We ran r2SCAN meta-GGA on Al substituting for Ni at the Σ11 (113)[1-10] symmetric tilt grain boundary in fluorite NiSi2 (substituting on the most open Ni site, one solute atom per 0.72 nm²) (remark: not checked against measurements) and found that its energy change on moving the solute from a substitutional site in bulk NiSi2 to the segregation site is -0.52 eV.